{"formula": "(001) Sc3Se surface", "sg": "Cmcm", "case": "16.9 Å film", "xc": "DFT (r2SCAN)", "average nearest-neighbor distance ⟨dNN⟩ [angstrom]": 2.766, "film thickness (nucleus to nucleus) [angstrom]": 16.05, "minimum interatomic distance [angstrom]": 2.726}
{"formula": "AgInHfS4", "sg": "Imma", "case": "neutral Hf vacancy, 56-atom cell, from the pure elements", "xc": "DFT (r2SCAN)", "defect formation energy [eV]": 9.44}
{"formula": "La3Pt3InSn2", "sg": "Amm2", "xc": "DFT (PBEsol)", "average volume per atom [Å^3/atom]": 23.1}
{"formula": "BaMgS2O8", "sg": "R-3", "xc": "TM", "theoretical maximum gap around the Fermi energy [eV]": 6.240, "theoretical electronic gap between occupied and empty levels [eV]": 6.240}
{"formula": "molybdenum monoboride (MoB)", "sg": "C2/c", "case": "Co on the Mo site, 1 in 14", "xc": "LDA (VWN)", "electronic density of states near the Fermi level (within about 0.4 eV) [states/eV per atom]": 0.471}
{"formula": "(10-11) Ta3C2 surface", "sg": "R-3c", "case": "9.0 Å film", "xc": "DFT (r2SCAN)", "electron work function [eV]": 3.63}
{"formula": "BaSrTlInI6", "sg": "R3", "xc": "DFT (PBEsol)", "aggregate shear-wave velocity VS [km s⁻¹]": 0.776, "Debye temperature from elastic constants [K]": 72.46}
{"formula": "TiAlN2", "sg": "P3m1", "xc": "PBEsol+DMFT", "theoretical energy band gap [eV]": 0.00}
{"formula": "(010) Hf2ZnSi surface", "sg": "P21/m", "case": "9.2 Å film", "xc": "DFT (r2SCAN)", "electronic density of states near the Fermi level (within about 0.2 eV) [states/eV per atom]": 0.779}
{"formula": "La3IrAu", "sg": "Cmcm", "xc": "r2SCAN+SOC", "electronic density of states near the Fermi level (within about 0.4 eV) [states/eV per atom]": 0.882}
{"formula": "B2 PdAl", "sg": "Pm-3m", "case": "Hf substituting for Pd, 12.5% Hf", "xc": "DFT (r2SCAN)", "electronic density of states near the Fermi level (within about 0.4 eV) [states/eV per atom]": 0.307}
{"formula": "K3TiNb2O9", "sg": "P-3m1", "case": "neutral K vacancy (site 1 of 2), 30-atom cell, from the pure elements", "xc": "hybrid DFT (HSE06)", "remark": "doubtful: it includes the strain energy of another functional's geometry", "defect formation energy [eV]": 5.35}
{"formula": "Co2Ni", "case": "(001) slab, about 10 Å thick ({100} on the underlying cubic axes), with Ru for the outermost Co", "xc": "HSEsol", "magnetization M [μB per atom]": 1.62}
{"formula": "Ag2CrBr6", "sg": "R-3", "case": "freestanding sheet, 1 layer", "xc": "optB88-vdW", "remark": "doubtful", "electron work function [eV]": 6.34}
{"formula": "Ta14WMo", "sg": "P4/mmm", "case": "neutral Ta vacancy (site 4 of 5), 32-atom cell, from the pure elements", "xc": "DFT (LDA)", "remark": "doubtful: it includes the strain energy of another functional's geometry", "defect formation energy [eV]": 3.90}
{"formula": "ordered Ba1.5Sr0.5InGaO5", "sg": "P1", "xc": "MACE-MPA-0 (machine-learned potential)", "average volume per atom [Å^3/atom]": 16.2}
{"formula": "majindeite (Mg2Mo3O8)", "case": "Cd on the Mg site (6-fold site), 1 in 4", "xc": "hybrid DFT (HSE06)", "remark": "doubtful: a label or description may not fit the structure that was computed", "theoretical maximum gap around the Fermi energy [eV]": 1.808, "theoretical electronic gap between occupied and empty levels [eV]": 1.808}
{"formula": "D019 Ni3Sn", "xc": "DFT (LDA)", "electronic density of states near the Fermi level (within about 0.4 eV) [states/eV per atom]": 0.819}
{"formula": "Sc6Te2Se", "sg": "C2/m", "xc": "r2SCAN+SOC", "electronic density of states near the Fermi level (within about 0.2 eV) [states/eV per atom]": 0.718}
{"formula": "HfNi7Mn8", "sg": "I4/mmm", "case": "close pair", "xc": "DFT (r2SCAN)", "electronic density of states near the Fermi level (within about 0.4 eV) [states/eV per atom]": 0.466, "near-EF spin polarization [%]": -24.64, "total spin magnetic moment of the cell [μB]": 70.53, "maximum site-projected spin moment [μB]": 3.881, "binding energy Eb of the defect pair (negative for attraction) [eV]": -0.467}
{"formula": "Y2PbTe4", "sg": "P-1", "xc": "optB88-vdW", "theoretical maximum gap around the Fermi energy [eV]": 0.688, "theoretical electronic gap between occupied and empty levels [eV]": 0.688}
{"formula": "ordered In0.6Al0.4P", "sg": "C2/m", "xc": "DFT (r2SCAN)", "minimum interatomic distance [angstrom]": 2.528}
{"formula": "(110) SrCa2Al surface", "sg": "P4/mmm", "case": "10.7 Å film", "xc": "DFT (LDA)", "γ_surf [J/m2]": 0.71}
{"formula": "NdPd3S4", "sg": "Pm-3n", "xc": "vdW-DF2", "electronic density of states near the Fermi level (within about 0.4 eV) [states/eV per atom]": 0.532, "near-EF spin polarization [%]": 49.43, "maximum site-projected spin moment [μB]": 2.947}
{"formula": "Sc7CoCl12", "sg": "R-3", "case": "neutral Cl self-interstitial, 40-atom cell", "xc": "DFT (r2SCAN)", "largest displacement of a host atom [angstrom]": 0.980}
{"formula": "Y4ZnGa3", "sg": "Pmm2", "case": "Si on the Ga site (site 3 of 3), 1 in 12", "xc": "hybrid DFT (HSE06)", "electronic density of states near the Fermi level (within about 0.4 eV) [states/eV per atom]": 0.628}
{"formula": "(001) Mn3Fe4 surface", "sg": "I4/mmm", "case": "9.8 Å film", "xc": "r2SCAN+rVV10", "electronic density of states near the Fermi level (within about 0.2 eV) [states/eV per atom]": 0.753, "near-EF spin polarization [%]": -25.67, "maximum site-projected spin moment [μB]": 3.883}
{"formula": "Fe2RhPd", "sg": "P4/mmm", "case": "neutral Rh on the Fe site, 32-atom cell", "xc": "hybrid DFT (HSE06)", "remark": "doubtful: the cells may be in different spin or electronic states, so their differences needn't come from the stated change", "electronic density of states near the Fermi level (within about 0.4 eV) [states/eV per atom]": 0.331, "near-EF spin polarization [%]": -4.42, "total spin magnetic moment of the cell [μB]": 3.584}
{"formula": "ordered NbSe1.5Te0.5", "sg": "P-6m2", "case": "neutral Te on the Se site (site 1 of 3), 36-atom cell", "xc": "r2SCAN+D3(BJ)", "electronic density of states near the Fermi level (within about 0.4 eV) [states/eV per atom]": 0.771}
{"formula": "Ru2AuAl3", "sg": "P4/mmm", "case": "(110) surface, 8.7 Å film", "xc": "DFT (PBEsol)", "electronic density of states near the Fermi level (within about 0.2 eV) [states/eV per atom]": 0.452}
{"formula": "ordered In0.75Ga0.25P0.25Sb0.75", "sg": "P1", "xc": "hybrid DFT (HSE06)", "theoretical maximum gap around the Fermi energy [eV]": 0.366, "theoretical electronic gap between occupied and empty levels [eV]": 0.366}
{"formula": "SrLaAgSTe2", "sg": "Cmcm", "xc": "r2SCAN+D3(BJ)-ATM", "theoretical minimum vertical band gap [eV]": 1.670}